Calculated properties

Al4NiIrRu4 [P4mm]
functional: r2SCAN-L
DOS within ~0.2 eV of EF: 0.810 states/eV per atom

Y3Ni2Si2 [Immm], (100) surface, 6.0 Å film
functional: r2SCAN+rVV10
surface energy: 1.7 J m-2

Ga4In2PAs5 [Cm], Sn_In (next to 2 As and 2 P), 1/6 substitution
functional: SevenNet-l3i5 (machine-learned potential)
ΔE_sub: 0.5 eV

ScSbSeTe2, Bi_Se in a sheet, 1/4 substitution
functional: HSE06
theoretical width of the largest electronic gap close to EF: 0.961 eV
theoretical gap between the highest occupied and lowest unoccupied levels: 0.000 eV

Ga6TeSe5 [P3m1], neutral V_Ga (site 5 of 6), 36-atom simulation cell, with respect to the elemental phases
functional: MACE-MPA-0+D3(BJ) (machine-learned potential)
formation enthalpy: 2.2 eV

FeCo2 [P21/m]
functional: MACE-MPA-0 (machine-learned potential)
volume per atom: 11 Å3/atom

GaFeLa2C [P4/mmm]
functional: PBEsol
elastic constant C13: 35.49 GPa
elastic constant C33: 280.4 GPa
elastic constant C44: 34.93 GPa
largest local spin magnetic moment μ_spin: 0.509 μB
Poisson's ratio νH in the Hill approximation: 0.300
longitudinal wave velocity of the polycrystalline aggregate: 4.678 km s⁻¹

Y4NiPd3As4 [Pm]
functional: PBEsol
theoretical band gap Eg: 0.0 eV

CuBSSe(010) [Cc], 7.2 Å slab
functional: r2SCAN+SOC
valence band maximum below the vacuum level: 5.2 eV

ScIBr [P21/m], 2D form, thickness 1 layer
functional: rVV10
energy of cleavage: 0.3 J m-2

MnKCl3(010) [P21/m], 7.8 Å slab
functional: PBEsol
remark: not the ground state
largest local spin magnetic moment μ_spin: 4.311 μB

In5ScN6 [P3m1], neutral V_In (site 4 of 5), supercell of 36 atoms
functional: r2SCAN0
theoretical width of the largest electronic gap close to EF: 1.410 eV
theoretical gap between the highest occupied and lowest unoccupied levels: 1.410 eV
total magnetization of the cell: 3 μB
largest local spin magnetic moment μ_spin: 0.636 μB